Computed values

| Formula | Space group | System | Functional | Result |
|---|---|---|---|---|
| tetragonal Hf2ZrRh | P4/mmm | - | GGA-PBEsol | V/N 19 Å3/atom |
| tetragonal SrAg2GaGe | I4mm | - | GGA-PBEsol | incompressibility 70 GPa |
| tetragonal LaTiNiAs2 | I-4m2 | - | PET-OMat-S (machine-learned potential) | V/N 20 Å3/atom |
| monoclinic HfTeSe | C2/m | -0.75% biaxial strain in the (100) plane | MS-PBEl | N(E) within ~0.2 eV of EF 0.110 states/eV per atom |